According to PET-OMat-S (machine-learned potential), Mg$_2$CrMoO$_8$ [Amm2, no. 38] (-2.25% strain along the [100] axis, no transverse cell relaxation) has a strain energy per atom of 1.860 meV atom⁻¹ and a uniaxial stress (+ tensile, − compressive) of -2.054 GPa.